{"formula": "the aqueous reaction H2SO4 + Hf(OH)3(OHf(OH)3) → S(O)2(OH)(OHf(OH)3) + Hf(OH)4", "case": "undissociated molecules at 1 mol/L in pure water, no explicit solvent", "xc": "r2SCAN-D4/SMD//B3LYP-D4", "remark": "checked against only a few measurements", "ΔG_rxn at 25 °C [kJ mol⁻¹]": -25.9}
{"formula": "monoclinic HfO2", "sg": "P21/c", "case": "Sn on Hf's site, charge -1, spin 1/2, about C1 symmetry, nucleus: Hf with 7 O at 2.06 to 2.23 Å, 4.0 Å from the atom with the most spin, mean of 2 alike", "xc": "DFT-HSE06", "remark": "this charge is never the stable one; the isotropic part lacks core polarization", "hafnium-177 hyperfine interaction tensor eigenvalue closest to zero [MHz]": 6.01, "hafnium-177 hyperfine interaction tensor eigenvalue with the middle absolute value [MHz]": 6.46, "principal component of A(¹⁷⁷Hf) with the largest absolute value [MHz]": 8.48}
{"formula": "O vacancy in amorphous In–Ga–Zn–O with a cation ratio In:Ga:Zn of 3:2:1", "case": "simulation cell of 174 atoms, sample ID 6", "xc": "HISS", "remark": "a learned potential made the glass; not checked against measurements", "E_CBM − ε(+2/0), each charge state in its own ground-state site [eV]": -0.07}
{"formula": "the reaction Al(acac)(CH3)2* → Al(CH3)2* + acac* on Rh(111)", "case": "acac: acetylacetonate", "xc": "harmonic transition-state theory on RPBE//rev-vdW-DF2", "remark": "a bond is so stretched that an adsorbate may be little more than its pieces; the reactant is unbound in this method, so this means little", "log₁₀ of the forward rate constant k_f (s⁻¹) at 200 °C": 5.6, "log₁₀ of the forward rate constant k_f (s⁻¹) at 300 °C": 7.2, "log₁₀ of the forward rate constant k_f (s⁻¹) at 400 °C": 8.3}
{"formula": "substitutional fluorine impurity (F_O) in amorphous InGaZnO4", "case": "O site with d(O–Ga) = 1.82 Å and d(O–In) = 2.10, 2.11 Å in the defect-free cell", "xc": "DFT-HSE06", "remark": "a learned potential made the glass; not checked against measurements; one site in one model; includes a lasting rearrangement of the glass", "(+/-) CTL below the CBM [eV]": -0.86}
{"formula": "gaseous IrMeF⁺", "case": "singlet, rearranged, cation of: fluoro(methyl)iridium", "xc": "ωB97X-D3(BJ)", "Ir partial atomic charge (Hirshfeld) [e]": 0.58, "F partial atomic charge (Hirshfeld) [e]": -0.12}
{"formula": "SiH3SiH2* → SiH3* + SiH2* on Cu(111)", "xc": "harmonic transition-state theory on optB88-vdW//rev-vdW-DF2", "remark": "the same calculation in rev-vdW-DF2 missed its lab check on barriers", "log₁₀ of the forward rate constant k_f (s⁻¹) at 200 °C": 11.4, "log₁₀ of the forward rate constant k_f (s⁻¹) at 300 °C": 11.7, "log₁₀ of the forward rate constant k_f (s⁻¹) at 400 °C": 11.9, "log10 of the reverse rate coefficient in s⁻¹ per surface site at 300 °C, for unit coverages of the reacting species": 11.2}
{"formula": "Si4O5N2 on Si(001)", "case": "Si dangling bond (backed by three Si, a centre of the Pb family) with added F near the interface, 0.9 Å into the Si from interface 1", "xc": "DFT-r2SCAN", "remark": "one site in one model; the site was built around H, so may be tight; a lower structure may be missing; not checked against measurements", "E_b(F) at constant q = 0 (vs. free F atom, E_b > 0 means bound) [eV]": 5.28, "F binding energy with respect to the isolated atom, Fermi energy at the valence-band edge of Si (positive if binding is favourable) [eV]": 5.28, "energy gained on binding a free fluorine atom when the Fermi level lies at silicon mid-gap [eV]": 5.28, "E_bind (isolated F atom reference, E_F = E_CBM(Si), > 0 if bound) [eV]": 5.28}
{"formula": "bare AlN (10-10) substrate", "case": "surface Al atom (bonded to 3 N and H; 0.1 Å below the adsorbate-free surface's top heavy atom) beside reacted SiHMe3 (split into C2H7Si (on Al and N) and CH3 (on Al)), areal coverage of 1.08 per square nanometer", "xc": "PBEsol ΔSCF on r2SCAN+rVV10 geometries", "remark": "its lab check passed, but had no case like this; other products may be lower", "XPS chemical shift of Al 2p3/2 from the substrate component [eV]": 0.37}
{"formula": "the gas-phase ion-pair formation e⁻ + NbF2Cl → NbFCl⁺ + F⁻ + e⁻", "xc": "ωB97M-V//ωB97X-D3(BJ)", "remark": "not checked against measurements", "minimum energy thermochemically required for the reaction at 0 K [eV]": 10.56}
{"formula": "aqueous cleavage of the Si-O bond of Si(OH)2-O in the ring Si(OH)2O(Si(OH)2O)2 (a cluster model of strained SiO2) by acid hydrolysis with H3O⁺", "case": "explicit solvation by 3 further H2O, 1 mol dm⁻³ etchant, by an associative mechanism", "xc": "ωB97M-V/SMD//B3LYP-D4", "remark": "this method missed its lab check; probably too high, as the hydronium must stay beside the bond", "ΔG‡ at 25 °C (maximum rise in G from the reactants or any prior minimum) [kJ mol⁻¹]": 88.4, "common logarithm of the transition-state theory (TST) rate per bond per second in 1 molar etchant at 25 °C": -2.7, "log_10 of the per-bond second-order Eyring rate constant (M⁻¹ s⁻¹) at 25 °C in the dilute limit": -2.7}
{"formula": "bilayer of WSSe (Se-W-S from the bottom) on MoSe2 midway between AbA BaB and AbA CbC stacking", "case": "stacking notation starts at the bottom, capitals mark anions, common in-plane lattice imposed on the layers", "xc": "RPA@PBEsol on r2SCAN+rVV10 geometries", "remark": "not checked against measurements; sensitive to the layer spacing, which this method didn't relax", "total energy minus that of the AbA BaB stacking sequence [meV per unit cell]": 24.65}
{"formula": "amorphous SiO2", "case": "reaction Si-O + HCl → Si-Cl + H-O of one molecule with one Si-O bond, at one 1.62 Å bond picked as typical, with the attacked Si bonded to 4 O, and the leaving O to 2 Si at an angle of 140° to the bond", "xc": "r2SCAN+rVV10", "remark": "not checked against measurements; a learned potential made the glass", "encounter complex energy relative to the infinitely separated molecule and glass [eV]": -0.43}
{"formula": "amorphous ZrO2 on amorphous SiO2", "case": "O atom (bonded to 2 Si at 1.70 to 1.71 Å and 1 Zr at 2.36 Å; 1.4 Å into the amorphous SiO2 from the interface) in a stack", "xc": "DFT-HSE06", "remark": "one small model of the interface", "O IAO charge (ground state) [e]": -0.89}
{"formula": "GaAs (F-43m) with Si on 1.56% of the As sites (3.4×10²⁰ cm⁻³)", "case": "periodic array of neutral dopants, at the undoped r2SCAN lattice, no spin-orbit coupling", "xc": "LAK on r2SCAN geometries", "remark": "the same calculation in HSE06 missed its lab check", "calculated E_g(charged) − E_g(neutral) for the undoped host with as many holes in jellium [eV]": 0.000, "shift of the absorption edge to higher energy in the dopant-free host with the same number of holes in jellium [eV]": 0.281, "hole effective mass from the plasma frequency (undoped host in jellium, same p) [mₑ]": 0.411, "unscreened ħω_p (undoped host, same hole concentration in jellium) [eV]": 1.07}
{"formula": "bare CoSi2(111) slab whose topmost trilayer is Si–Co–Si", "case": "Br atom (bonded to Si and Co of the surface) of adsorbed atomic Br, areal coverage of 0.91 per square nanometer", "xc": "PBEsol ΔSCF on r2SCAN+rVV10 geometries", "remark": "its lab check passed, but had no case like this", "Fermi-referenced Br 3d5/2 XPS binding energy calibrated to a single measured peak [eV]": 69.07}
{"formula": "gas-phase silylation reaction TiBr4 + SiH2Cl2 → Ti(SiHCl2)Br3 + HBr", "xc": "r2SCAN-D4//ωB97X-D3(BJ)", "remark": "not checked against measurements", "heat of reaction ΔH at 298 K [kJ mol⁻¹]": 171.9}
{"formula": "a free-standing (101) film of 8 cation layers cut from polar orthorhombic (Pca21) ZrO2", "case": "polar axis c, at +1.5% biaxial strain, with 1 × (OH⁻ added on the positive face and H⁺ added on the negative face) per 38 Å² cell", "xc": "one-shot HSE06 on r2SCAN+rVV10 orbitals and geometries", "remark": "not checked against measurements; sensitive to the arrangement of H", "Δ(E_vac − E_VBM) relative to the bare film (bulk VBM, mean of the two faces) [eV]": 0.20}
{"formula": "bare Cu2O(111)", "case": "ordered monolayer of the alcohol C18H38O (R-OH → RO* + H*, R = octadecyl, H* on a surface anion), 3.23 molecules per nm², 1 per cell", "xc": "rev-vdW-DF2", "remark": "this kind of calculation missed its lab check; a non-stoichiometric surface may be more stable; protons moved, so the layer isn't quite the equation's product; includes a rearrangement of the surface", "d_SAM (top uncoated-surface atom to top adsorbate atom, excl. H) [Å]": 14.9}
{"formula": "3C-carborundum", "sg": "F-43m", "case": "silicon vacancy defect adjacent to a carbon vacancy defect, 3C polytype, charge +1, spin 3/2, about C3v symmetry, nucleus: Si with 3 C at 1.86 to 1.87 Å, 3.78 Å from the atom with the most spin, mean of 3 alike", "xc": "r2SCAN on HSE06 geometries", "remark": "a state with opposed spins is lower; not HSE06's ground state; the isotropic part lacks core polarization", "²⁹Si isotropic hf coupling (A_xx + A_yy + A_zz)/3 [MHz]": -2.31, "anisotropic HF interaction constant b for ²⁹Si (defined by A∥ = a + 2b) [MHz]": -0.40}
{"formula": "distorted cubic TaN(100), bare, with adsorbed RuO4", "case": "adsorbed as the whole molecule, 0.65 per square nanometre", "xc": "rev-vdW-DF2", "remark": "the same calculation in r2SCAN+rVV10 missed its lab check; partly dissociated, with a bond stretched by over 18%; the thin slab distorts; the surface is metastable, as it has a lower form; a bond of the surface opens", "E_slab+ads − E_slab − E_ads,free [eV]": -10.60}
{"formula": "amorphous phase of In-Ga-Zn-O with 2:1:1 cation stoichiometry", "case": "O atom (bonded to 2 In and 1 Ga; 2.87 Å from the defect) at interstitial H (charge +1; as a hydroxyl; nearest metals Ga at 2.3 Å, Zn at 2.5 Å, In at 2.7 Å, Ga at 2.7 Å and Zn at 2.8 Å)", "xc": "DFT-r2SCAN", "remark": "such values missed their lab check; a learned potential made the glass", "¹⁷O quadrupolar coupling constant C_Q [MHz]": 5.34, "η_Q": 0.65}
{"formula": "bare NiSi (010) substrate (Pnma axes, b < a, c)", "case": "Se atom (bonded to 2 H, and to Ni of the surface) of intact adsorbed H2Se, areal coverage of 0.89 per square nanometer", "xc": "PBEsol ΔSCF on r2SCAN+rVV10 geometries", "remark": "not checked against measurements; the thin slab distorts; the surface is metastable, as it has a lower form; at best metastable, as a reacted form is lower", "Se 3d5/2 BE shift from Se with 2 bonded H neighbors in H2Se vapor (WF of the adsorbate-free surface added) [eV]": -1.78}
{"formula": "gas-phase dissociation Ru(CO)3(NCMe)⁺ → Ru(CO)3⁺ + MeCN", "case": "NCMe: acetonitrile", "xc": "ωB97M-V//ωB97X-D3(BJ)", "remark": "not checked against measurements; far from the other functionals", "dissociation energy (T = 0 K) [eV]": 2.29}
{"formula": "the reaction WF2* + H* → WF* + HF* on Si-terminated tetragonal WSi2(112)", "xc": "rev-vdW-DF2", "remark": "this method puts whole depositions too far uphill", "surface reaction energy ΔE, each adsorbate in its own cell [eV]": 0.78}
{"formula": "gas-phase silylation reaction IrH(CO)4 + SiH4 → Ir(SiH3)(CO)4 + H2", "xc": "transition-state theory with Eckart tunneling on PBE0-D3(BJ)//ωB97X-D3(BJ)", "remark": "not checked against measurements", "decadic logarithm of the reaction rate constant in cm³ per molecule per second at 100 °C in the high-pressure limit": -43.4, "decadic logarithm of the reaction rate constant in cm³ per molecule per second at 200 °C in the high-pressure limit": -37.1, "decadic logarithm of the reaction rate constant in cm³ per molecule per second at 300 °C in the high-pressure limit": -32.9, "decadic logarithm of the reaction rate constant in cm³ per molecule per second at 400 °C in the high-pressure limit": -29.9}
{"formula": "bare (0001)-oriented ruthenium surface", "case": "surface Ru atom (bonded to H and 9 Ru; level with the adsorbate-free surface's top heavy atom; one of 2 alike) beside the adsorbed product of the step NH3 → NH2* + H* (NH3 dissociates at a bond to H), areal coverage of 0.99 per square nanometer", "xc": "r2SCAN on r2SCAN+rVV10 geometries", "remark": "the product may have lower forms", "Bader effective charge of ruthenium in the ground state [e]": 0.01, "final-state partial charge on Ru from Bader analysis, including the charge of the core hole [e]": -0.27}
{"formula": "Ne + Nb system (two neutral atoms in free space)", "case": "unrestricted formalism, lowest electronic state obtained", "xc": "scalar-relativistic r2SCAN", "2M_S at R = 1.8 Å": 5, "2M_S at R = 2 Å": 5, "2M_S at R = 2.2 Å": 5, "2M_S at R = 2.4 Å": 5, "2M_S at R = 2.6 Å": 5}
{"formula": "F_O in amorphous Ga-Zn oxide (Ga:Zn = 1:5)", "case": "in place of an O atom that was bonded to Zn at 1.88 and 1.90 Å and Ga at 1.98 Å, Fermi level at the bottom of the conduction band, with 1/2 F2 and 1/2 O2 as references", "xc": "DFT-r2SCAN", "remark": "a learned potential made the glass; not checked against measurements; one site in one model; in a larger cell the conduction band may take its electrons", "formation energy of the defect in the -1 charge state [eV]": 0.59}
{"formula": "an O vacancy near the interface of SiO2 on Si(110)", "case": "4.7 Å into the amorphous SiO2 from interface 2, at a site bonded to 2 Si", "xc": "DFT-HSE06", "remark": "one site in one model; one charge is only metastable; this method missed its lab check; includes rebonding", "configuration coordinate displacement ΔQ for the +2/0 transition [amu^½ Å]": 19.7}
{"formula": "Mo (110), bare", "case": "reaction MoO2Cl2 → MoO2Cl* + Cl* at a full inhibitor layer of butylamine (bound by BuNH2 → C4H10N* + ½ H2; 5.9 per nm²), A = 1.54 nm², P = 10 Pa", "xc": "transition-state theory on optB88-vdW//r2SCAN+rVV10", "remark": "not checked against measurements; from a constrained structure, not a true saddle; the inhibitors move aside, over an unknown barrier; the rate leaves out the wait in a deeper state, so may be far too fast; the top may be a constrained point on the way into the layer; with estimated vibrations", "lg(k_rev/s⁻¹), T = 400 °C": -15.0, "log10 γ (γ = reaction probability per collision) at 400 °C": -16.9}
{"formula": "bare RuAl (110) substrate", "case": "surface Ru atom (bonded to 6 Al and 4 Ru, and to Br of the adsorbate; 0.1 Å above the adsorbate-free surface's top heavy atom; one of 4 alike) beside reacted Br2 (split into 2 × Br (on Ru)), areal coverage of 1.00 per square nanometer", "xc": "PBEsol ΔSCF on r2SCAN+rVV10 geometries", "remark": "its lab check passed, but had no case like this; its calibration, in a metal, may not carry over; other products may be lower", "Fermi-referenced Ru 3d5/2 XPS binding energy calibrated to a single measured peak [eV]": 278.76}